| crystal | symmetry | method | result |
|---|---|---|---|
| FrKN4 | I41/amd | r2SCAN | main component V$_{zz}$ of the EFG tensor at Fr 2.85 ×10²¹ V/m²; EFG asymmetry (Fr) 0.00; main component V$_{zz}$ of the EFG tensor at K 1.89 ×10²¹ V/m²; EFG asymmetry (K) 0.00; K quadrupolar coupling constant C$_{Q}$ (absolute value) 2.75 MHz; highest K NQR frequency 1.38 MHz |
| Al$_{3}$GaSr$_{3}$ | C2/m | r2SCAN | main component V$_{zz}$ of the EFG tensor at Ga 3.65 ×10²¹ V/m²; EFG asymmetry (Ga) 0.29; Ga quadrupolar coupling constant C$_{Q}$ (absolute value) 15.1 MHz; highest Ga NQR frequency 7.65 MHz |
| Ag$_{3}$Sc$_{3}$Se$_{8}$Zr | R$\bar{3}$m | r2SCAN | main component V$_{zz}$ of the EFG tensor at Zr 0.175 ×10²¹ V/m²; EFG asymmetry (Zr) 0.00; Zr quadrupolar coupling constant C$_{Q}$ (absolute value) 0.745 MHz; highest Zr NQR frequency 0.224 MHz |
| MoTa$_{3}$Zr$_{2}$ | R$\bar{3}$m | r2SCAN | main component V$_{zz}$ of the EFG tensor at Zr 2.81 ×10²¹ V/m²; EFG asymmetry (Zr) 0.00; Zr quadrupolar coupling constant C$_{Q}$ (absolute value) 12.0 MHz; highest Zr NQR frequency 3.59 MHz; main component V$_{zz}$ of the EFG tensor at Ta 10.8 ×10²¹ V/m²; EFG asymmetry (Ta) 0.08 |
| RhSnY | Pnma | r2SCAN | main component V$_{zz}$ of the EFG tensor at Y 2.65 ×10²¹ V/m²; EFG asymmetry (Y) 0.41; main component V$_{zz}$ of the EFG tensor at Rh 9.72 ×10²¹ V/m²; EFG asymmetry (Rh) 0.47; main component V$_{zz}$ of the EFG tensor at Sn 13.1 ×10²¹ V/m²; EFG asymmetry (Sn) 0.42 |
| Al$_{2}$La$_{3}$Si$_{4}$ | C2/m | r2SCAN | main component V$_{zz}$ of the EFG tensor at Al -1.38 ×10²¹ V/m²; EFG asymmetry (Al) 0.98; Al quadrupolar coupling constant C$_{Q}$ (absolute value) 4.89 MHz; highest Al NQR frequency 1.30 MHz |
| C10H24N2O4 | C2/m | r2SCAN+rVV10 | main component V$_{zz}$ of the EFG tensor at O -12.9 ×10²¹ V/m²; EFG asymmetry (O) 0.42; O quadrupolar coupling constant C$_{Q}$ (absolute value) 7.98 MHz; highest O NQR frequency 2.32 MHz; main component V$_{zz}$ of the EFG tensor at N 2.42 ×10²¹ V/m²; EFG asymmetry (N) 0.05 |
| CsBrO$_{4}$ (cesium perbromate) | I4$_{1}$/amd | r2SCAN | main component V$_{zz}$ of the EFG tensor at Cs 0.66 ×10²¹ V/m²; EFG asymmetry (Cs) 0.00; Cs quadrupolar coupling constant C$_{Q}$ (absolute value) 0.055 MHz; highest Cs NQR frequency 0.012 MHz; main component V$_{zz}$ of the EFG tensor at Br -0.62 ×10²¹ V/m²; EFG asymmetry (Br) 0.00 |
| Nb6InSn | Pm-3 | r2SCAN | main component V$_{zz}$ of the EFG tensor at Nb 7.03 ×10²¹ V/m²; EFG asymmetry (Nb) 0.05; Nb quadrupolar coupling constant C$_{Q}$ (absolute value) 54.4 MHz; highest Nb NQR frequency 9.06 MHz; main component V$_{zz}$ of the EFG tensor at In 0.00 ×10²¹ V/m²; main component V$_{zz}$ of the EFG tensor at Sn 0.00 ×10²¹ V/m² |
| TaN (tantalum nitride) | I4$_{1}$md | r2SCAN | main component V$_{zz}$ of the EFG tensor at Ta -10.4 ×10²¹ V/m²; EFG asymmetry (Ta) 0.74; Ta quadrupolar coupling constant C$_{Q}$ (absolute value) 797 MHz; highest Ta NQR frequency 161 MHz; main component V$_{zz}$ of the EFG tensor at N -1.28 ×10²¹ V/m²; EFG asymmetry (N) 0.81 |
| AlCu$_{2}$SiSr | Imm2 | r2SCAN | main component V$_{zz}$ of the EFG tensor at Sr 3.12 ×10²¹ V/m²; EFG asymmetry (Sr) 0.73; Sr quadrupolar coupling constant C$_{Q}$ (absolute value) 23.0 MHz; highest Sr NQR frequency 3.66 MHz; main component V$_{zz}$ of the EFG tensor at Al -1.09 ×10²¹ V/m²; EFG asymmetry (Al) 0.41 |
| AgRu$_{2}$Zr$_{3}$ | P4/mmm | r2SCAN | main component V$_{zz}$ of the EFG tensor at Ru -0.74 ×10²¹ V/m²; EFG asymmetry (Ru) 0.00; Ru quadrupolar coupling constant C$_{Q}$ (absolute value) 8.23 MHz; highest Ru NQR frequency 2.47 MHz; main component V$_{zz}$ of the EFG tensor at Ag 3.53 ×10²¹ V/m²; EFG asymmetry (Ag) 0.00 |